According to r2SCAN+rVV10, orthorhombic bromine(III) fluoride (space group Cmc21) has a shear modulus μ of 10 GPa and a Young's modulus (Y) of 26 GPa.
According to r2SCAN+U, monoclinic YFeSc2O6 (space group P21) has a mean atomic volume of 11 Å^3/atom.
At the DFT (r2SCAN) level, hexagonal NaZnAl2N3 (space group P63/mmc) shows a calculated minimum vertical gap between the valence and conduction bands of 1.81 eV.
According to r2SCAN+rVV10, trigonal In2SiSe5 (space group P-3m1) has a calculated band-gap energy of 0.0 eV.
According to DFT (r2SCAN), cubic MnRu3 (space group Pm-3m) has a bulk elastic modulus of 219 GPa.
At the r2SCAN+rVV10 level, orthorhombic Cr2CuAs2 (space group Immm) shows a mean atomic volume of 15 Å^3/atom.
At the DFT (r2SCAN) level, monoclinic Ba2SrGe2 (space group Pm) shows a net magnetization of 0.0 μB/atom.
At the DFT (r2SCAN) level, cubic TiPtPb (space group F-43m) shows a calculated band-gap energy of 0.9 eV.